Q: What does r2SCAN meta-GGA give for LaPtGe [I4$_1$md]?
A: The temperature derivative of thermal pressure in the a direction at 300 K is 3.0 MPa/K, the thermal pressure coefficient along the b axis at 300 K is 3.0 MPa/K and the temperature derivative of thermal pressure in the c direction at 300 K is 3.0 MPa/K.

Q: What does r2SCAN+SOC give for Ca$_2$ZnBi$_2$ [Cmc2$_1$] (remark: The undoped crystal's own electrons and holes change the coefficient by 10 μV/K or more up to 10¹⁹ per cm³ at 300 K, up to 10²⁰ at 600 K and up to 10²⁰ at 900 K, and the second set's often at heavier doping and lower temperature too. Those values, of which some even have their sign reversed, hang on the overlap, and on giving electrons and holes the same relaxation time. r2SCAN can close a real gap. HSE06 gives these bands no gap)?
A: The undoped thermopower at 300 K with ∇T along a is -51 μV K⁻¹, the undoped thermopower at 600 K with ∇T along a is -75 μV K⁻¹, the undoped thermopower at 900 K with ∇T along a is -86 μV K⁻¹, the Seebeck coefficient along b at zero doping and T = 300 K is 25 μV K⁻¹, the Seebeck coefficient along b at zero doping and T = 600 K is 53 μV K⁻¹ and the Seebeck coefficient along b at zero doping and T = 900 K is 70 μV K⁻¹.

Q: What does r2SCAN meta-GGA give for RbCr$_3$S$_5$ [C2/m] (T/K = 600)?
A: The lattice thermal conductivity (k$_L$) is 2.9 W/(m K), the lattice thermal conductivity without isotope scattering is 2.9 W/(m K), the lattice thermal conductivity of a polycrystal with 100 nm grains is 2.4 W/(m K), the thermal diffusivity α (lattice only) is 1.4 mm²/s, the C$_V$ per unit volume is 2.05 MJ/(m³ K) and the specific-heat-weighted anharmonic phonon linewidth in percent of frequency is 1.9.

Task: estimate the r2SCAN and r2SCAN+rVV10 result for Ba2YInSe5 [Cmc21].
Answer: highest polar LO phonon frequency 250 cm-1

Task: estimate the r2SCAN+SOC result for K$_2$SiP$_2$ [Ibam].
Answer: intrinsic carrier conc. (T = 900 K) 1.7e+16 cm⁻³

Task: estimate the r2SCAN meta-GGA result for CaMg$_5$Se$_6$ [C2/m].
Answer: √⟨u_a²⟩ of Ca at 298 K 0.094 Å, Ca rms displacement from equilibrium along b, ⟨u_b²⟩^(1/2), at 298 K 0.093 Å, 298 K rms displacement ⟨u_c²⟩^(1/2) of calcium atoms 0.094 Å, √⟨u_a²⟩ of Mg at 298 K 0.110 Å, Mg rms displacement from equilibrium along b, ⟨u_b²⟩^(1/2), at 298 K 0.110 Å and 298 K rms displacement ⟨u_c²⟩^(1/2) of magnesium atoms 0.110 Å

Task: estimate the r2SCAN meta-GGA result for YScO2(O2) [Cm] (remark: signs depend on the cell's orientation).
Answer: second-order non-linear optical coefficient d32 1.79 pm/V, second-order non-linear optical coefficient d12 1.67 pm/V, second-order non-linear optical coefficient d13 1.48 pm/V, second-order non-linear optical coefficient d11 -1.27 pm/V, second-order non-linear optical coefficient d33 -0.78 pm/V and second-order non-linear optical coefficient d31 0.22 pm/V

Q: What does r2SCAN meta-GGA give for YRuSi [Pnma]?
A: The mean Y on-site force constant is 128 N/m, the mean Ru on-site force constant is 148 N/m and the mean Si on-site force constant is 145 N/m.